First-principles data

[PBE0@PBE] Pb3S2Se (space group I4/mmm), neutral v_Se, calculated in a cell of 30 atoms (remark: doubtful): computed maximum bandgap in the neighbourhood of the Fermi energy = 1.113 eV